Formula; Symmetry; Case; Theory; Remark; Result; measured
(010) Pb3Fe2Te2O12 surface; Cc; -; DFT-r2SCAN; -; surface energy 0.60 J/m2; -
(01-12) ZnPbBiAs surface; R3m; -; RPBE; -; surface energy 0.11 J/m2; -
(101) Sc3HgS surface; Pnma; -; r²SCAN+rVV10; -; work function 3.28 eV; -
Zr2TiN2; Immm; slab: large; RPBE; +0.64 eV on another face; adsorption energy of H less that of OH by RPBE 0.91 eV; -
Be2Sn2AsP3; C2; (100) surface; DFT-r2SCAN; -; surface energy 0.99 J/m2; -
(0001) Nb7Co6 μ phase surface; -; -; BEEF-vdW, on RPBE's structures; -; "adsorption energy of H by BEEF-vdW -0.91 eV; adsorption energy of OH by BEEF-vdW -1.99 eV; adsorption energy of H less that of OH by BEEF-vdW 1.08 eV"; -
MnAlSi; I4mm; -; r²SCAN's harmonic phonons; -; "zero-point shift of the gap at a fixed lattice, with r2SCAN's phonons -88 meV; shift of the gap at 300 K at a fixed lattice, with r2SCAN's phonons -118 meV"; -
Ag2MgSiSe3S; Pc; (10-1) surface; DFT-r2SCAN; -; surface energy 0.38 J/m2; -
(0001) LaIr3 surface; R-3m; -; DFT-r2SCAN; -; surface energy 1.71 J/m2; -
Cu6Sn5; C2/c; -; DFT-r2SCAN; -; "density 8.33 g/cm³; energy above competing phases 19 meV/atom; cohesive energy 3.59 eV/atom; states at Fermi level 0.30 per eV per atom"; Cu6Sn5 (phase not stated): density 8.28 g/cm³ (298 K)
Ti6CN3; P21/m; -; DFT-r2SCAN; -; "elongation of the equilibrium shape 1.02; flatness of the equilibrium shape 1.276; share of the equilibrium shape on its main form of face 26 %; mean surface energy of the equilibrium shape 2.19 J/m²; formation energy of a 5 nm particle -1.191 eV per atom; sphericity of the equilibrium shape 0.90"; -
Mn3Pd5Sn2; R-3m; (01-12) surface; DFT-r2SCAN; -; work function 4.15 eV; -